Computed values

| formula | space group | system | functional | remark | result |
|---|---|---|---|---|---|
| (11-20) ZrTa3Al2C2 surface | P3m1 | 4.7 Å thick | HISS | - | work function Φ 3.8 eV |
| ZrNb4VN6 | R3 | - | HSE06 hybrid DFT | - | density of states within about 0.4 eV of the Fermi energy 0.245 states/eV per atom |
| Nb2Se9 | C2/c | neutral selenium monovacancy (site 5 of 5), 44-atom supercell | v2-sregTM | - | theoretical largest eigenvalue gap in the neighborhood of the Fermi level 0.752 eV; theoretical energy gap between occupied and unoccupied states 0.752 eV |
| ZrTaCoSi2 | I-4m2 | - | GGA-PBEsol | - | density of states within about 0.4 eV of the Fermi energy 0.789 states/eV per atom; spin polarization P close to the Fermi level 0.40 %; largest atomic spin magnetic moment 1.067 μB |
| MgLa2Sn8 | P4/mmm | - | LAK | - | density of states within about 0.4 eV of the Fermi energy 0.497 states/eV per atom |
| tetragonal Cr2B | - | boron-site gallium, sublattice concentration 1/8 | r2SCAN-L | doubtful: it includes the strain energy of another functional's geometry | ΔE_sub 3.3 eV |
| NiZn2Al6 | P31m | - | GGA-PBEsol | - | density of states within about 0.4 eV of the Fermi energy 0.313 states/eV per atom |
| CuNi5Ag6Al4 | Fmm2 | - | HSE06 hybrid DFT | - | formation energy -0.1 eV atom⁻¹ |